Within r2SCAN with semicore states, a Zn atom (bonded to 4 O at 1.91 to 2.11 Å) (the lower in coupling of 2 such) in Ga-Zn-O in the amorphous phase (Ga:Zn at. ratio 1:1) (no defects, quench #7) (remark: such values missed their lab check; a learned potential made the glass) is found to have a quadrupole coupling C_Q of ⁶⁷Zn of 21.1 MHz.